Computed values

clean (110) facet of Mo, bis(ethylcyclopentadienyl)ruthenium adsorbed on a full inhibitor layer of acetic acid (bound by AcOH → C2H3O* + O* + ½ H2; 3.9 per nm²), less one molecule per cell,, 1.54 nm² cell by r2SCAN+rVV10 => shortest distance from the molecule's H to the surface's Mo 3.04 Å, height of the precursor's Ru above the undisturbed layer's top heavy atom 2.4 Å, net Bader charge of the adsorbed molecule 0.00 e